Computed values

| Compound | Symmetry | Functional | Remark | Result | lab value |
|---|---|---|---|---|---|
| BiMg2CsH2 | P-3m1 | r²SCAN+rVV10 | - | formation enthalpy -0.34 eV/atom | - |
| Rb2NbO4H | P1 | at 0 K, r²SCAN | - | maximum r_ij^S 16.88 pm/V; clamped (n³r)_max 98.0 pm/V; maximum clamped EO figure of merit n³r/ε_r (ε_r in the field direction) 6.63 pm/V | - |
| TlNaS2 | I4/mcm | r2SCAN meta-GGA | - | formation enthalpy -0.65 eV/atom | - |
| SnThO3 | P4/nmm | r²SCAN+rVV10 | without LO-TO splitting | highest optical phonon frequency at Γ 575 cm^-1 | - |
| SnNb2Sb3 | Fmm2 | GGA-PBEsol | - | electron-phonon resistivity at 300 K along the direction of highest conductivity 40.35 uOhm cm; electrical resistivity anisotropy ratio (max/min) 1.43; electron-phonon resistivity at 77 K in the Ziman approximation 7.02 uOhm cm; phonon-limited (1/ρ)(dρ/dT) at T = 300 K 0.36 % per K; τ_Drude(300 K) 9.9 fs; plasma frequency (PBEsol) 3.30 eV | - |
| GaAsO3 | P63mc | r2SCAN meta-GGA | - | magnetic moment per atom 0.00 μ_B/atom | - |
| NiAs-type BiRh | - | r2SCAN meta-GGA | - | crystal density 12.32 g cm⁻³; cohesive energy 4.05 eV/atom; DOS(E_F) 0.591 per eV per atom | density 12.5 g/cm³ (X-ray) |
| ZnCaAsH | P3m1 | r²SCAN, for one domain at 0 K | - | magnitude of d_33 along [001] 16.1 pC/N | - |